DFT results

## H-terminated Si(111) (one H per surface Si atom), etch step (*Si)3SiH + NF2(g) → (*Si)3Si• + NHF2(g) (NF2• taking H), 1.15 nm² supercell
transition-state theory on rev-vdW-DF2//r2SCAN+rVV10 results
remark: r2SCAN+rVV10 missed its lab check on barriers; semilocal DFT tends to lower or remove radicals' barriers
log10 of the rate of crossing the barrier in s⁻¹ (from the gas at 1 Torr, per free site, 25 °C): -0.5
log10 of the rate of crossing the barrier in s⁻¹ (from the gas at 1 Torr, per free site, 250 °C): 0.8
log10 of the rate of crossing the barrier in s⁻¹ (from the gas at 1 Torr, per free site, 600 °C): 1.7
log10 of the rate constant of crossing the barrier in s⁻¹ (from the adsorbed state, 25 °C): 8.1

## A-lanthanum oxide, Cu atom occupying a La lattice site, total magnetic moment 1 μB for q = -1 and 0 μB for q = -2
HSE06 results
remark: it has rearranged away from the named sites
mass-weighted displacement ΔQ between the charge states (-1/-2): 7.83 amu^½ Å
largest displacement of an atom between the charge states (-1/-2): 1.13 Å